{"compound": "aluminum nitride (AlN)", "system": "Zr_Al–Zr_Al center, charge +1, spin 1/2, about Cs symmetry, nucleus: Al with 4 N at 1.86 to 1.90 Å, 3.15 Å from the atom with the most spin, mean of 2 alike", "method": "DD-PBE0 on HSE06 geometries", "e²qQ/h of ²⁷Al [MHz]": -3.89, "Voronoi atomic spin population ρ [electrons]": 0.004}
{"compound": "theta-aluminum oxide", "system": "Hf_Al–Vac_Al center, charge -1, spin 1/2, on the Al site with 4 O at a mean 1.77 Å and the Al site with 6 O at a mean 1.93 Å, about Cs symmetry, nucleus: Al with 6 O at 1.84 to 2.05 Å, 1.89 Å from the atom with the most spin, mean of 2 alike", "method": "r²SCAN on HSE06 geometries", "e²qQ/h of ²⁷Al [MHz]": 3.47, "Voronoi atomic spin population ρ [electrons]": -0.006}